formula & symmetry & case & functional & DOS within ~0.4 eV of EF [states/eV per atom] \\
\hline
N1 Zn1 Zr2 & P63/mmc, No. 194 & neutral N vacancy, 32-atom cell & DFT-HSE06 & 0.372 \\